Simulation summary

When Ni4PdAg3 (Fmmm) is calculated with PBEsol, the atomic volume is 13.2 A^3/atom.
We ran LDA on BaCu4P2 (C2/m) (remark: without LO-TO splitting) and found that its top zone-centre optical mode is 354 cm-1.
We ran HSE06 on the (10-10) surface plane of Y6AlSb2 (P-62m, No. 189) (21.2 Å film) and found that its calculated bandgap energy is 0.00 eV.
When the (001) surface plane of CaSe2O5 (calcium diselenite) (C2/c, No. 15) (10.7 Å film) is calculated with r²SCAN+D3(BJ), the electron affinity is 3.01 eV.
When a Cl-for-O substitution (site 1 of 2) in LiBC2O4F2 (Cmcm, No. 63) (1 in 16) is calculated with WC, the total magnetic moment per cell is 1 Bohr magnetons and the maximum site-projected spin moment is 0.405 Bohr magnetons.
When Mn substituting for Al (site 1 of 2) in D022 TiAl3 (I4/mmm) (1 in 27) is calculated with r2SCAN, the a-axis lattice constant is 3.836 Å, the length of lattice vector c is 8.514 Å, the mean dopant-site bond length (CN = 12) is 2.809 Å and the volume change per atom is 0.077 %.
We ran r²SCAN+rVV10 on a two-dimensional structure of TlCuS (P4/nmm, No. 129) (2 layers) and found that its cleaving energy is 0.47 J/m².
When NaAgBaFeV2O8 (P3m1, No. 156) is calculated with PBEsol, the calculated bandgap energy is 0.77 eV.
We ran MACE-MPA-0 (machine-learned potential) on a neutral H interstitial in HgGaAlS3Se (P1) (35-atom cell, from the pure elements) and found that its ΔE_f is 0.22 eV.
When a Zn-for-Ag substitution (site 2 of 2) in Mg4Ag3Ga (P4/mmm, No. 123) (1 in 12) is calculated with r2SCAN (remark: doubtful), the D(E) averaged from about 0.4 eV below to about 0.4 eV above E_F is 0.312 states/eV per atom.
When ScAu2Zn2Ga (P-3m1) is calculated with TM, the calculated bandgap energy is 0.00 eV.
When a Se-for-Te substitution in NbTeBr3 (P2/c, No. 13) (1 in 8) is calculated with optB86b-vdW (remark: doubtful: it includes the strain energy of another functional's geometry), the substitution energy E_sub is -0.40 eV.
We ran PBEsol on Sb on a lattice site in body-centered cubic gold (1 in 32) and found that its substitution energy E_sub is 0.33 eV.
We ran GW (G0W0@r²SCAN) on a neutral Cr interstitial in RbScCr2O8 (C2/m) (36-atom cell) (remark: doubtful) and found that its calculated largest spacing between adjacent energy levels near the Fermi level is 1.863 eV.
When neutral antisite Te on the Nb sublattice (next to 3 Nb, 1 Se and 5 Te) in Nb4GaTe6Se2 (Imm2, No. 44) (26-atom cell) is calculated with HLE17, the D(E) averaged from about 0.4 eV below to about 0.4 eV above E_F is 0.450 states/eV per atom.
We ran r2SCAN on Pt8CuAg3 (P-4m2) (remark: doubtful: it includes the strain energy of another functional's geometry) and found that its ΔE_f is 0.05 eV per atom.